Calculated properties

Compound & Symmetry & measured & Method & Result \\
\hline
orthorhombic SnO (stannous oxide) & P2_12_12_1 & SnO (P4/nmm): band gap = 0.7 eV (indirect, approximate) & r2SCAN & theoretical band gap 0.93 eV \\
hexagonal Ga3Ir2NiZr3 & P-62m & - & r2SCAN & electrons per atom (filled shells, Zr 4d) 3.0; band centre from the Fermi level (filled shells, Zr 4d) -2.72 eV; electrons per atom (filled shells, Ni 3d) 8.8; band centre from the Fermi level (filled shells, Ni 3d) -2.05 eV; electrons per atom (filled shells, Ir 5d) 7.9; band centre from the Fermi level (filled shells, Ir 5d) -3.21 eV \\
cubic Ti4MgO8 & F-43m & - & r2SCAN+U & volume 11.7 Å³ per atom \\
orthorhombic CuEuSmS3 & Pnma & - & r2SCAN & elastic constant (C44) 42.7 GPa; elastic constant (C55) 27.5 GPa; elastic constant (C66) 37.4 GPa \\
Pd6Cu5Al & Cmmm & - & r2SCAN & nearest neighbours (Pd–Al) 2.56 Å; nearest neighbours (Pd–Cu) 2.57 Å \\
orthorhombic CoCs2Br4Cl2 & Immm & - & HSE06 & sizes of the largest moments within atomic spheres (Co) 1.95 μB; sizes of the largest moments within atomic spheres (Br) 0.15 μB \\
monoclinic CdSrLi2Cl6 & C2/c & - & r2SCAN+rVV10 shifted to the HSE06 gap & refractive index at long wavelengths 1.69; electronic permittivity 2.84; refractive index at 589 nm 1.71; birefringence at long wavelengths 0.018; birefringence at 589 nm 0.018; Abbe number 43 \\
tetragonal WTa & P4/nmm & - & r2SCAN & states at the Fermi level 0.60 per eV per atom \\
rhombohedral Ti3PtSe6 & R-3 & - & r2SCAN & states at the Fermi level per eV per atom of its element (Pt 5d) 0.41; states at the Fermi level per eV per atom of its element (Ti 3d) 0.65; states at the Fermi level per eV per atom of its element (Se 4p) 0.14 \\
monoclinic Zn3IrLa3 & C2/m & - & r2SCAN & resistivity times mean free path along worst axis 31.1 ×10⁻¹⁶ Ω m² \\
Rb2CuAuH6 & I4/mmm & - & r2SCAN & volume 15.1 Å³ per atom \\
hexagonal PdZrMg & P-62m & - & r2SCAN & quadrupole coupling size (Zr) 14.9 MHz; highest NQR line (Zr) 3.97 MHz \\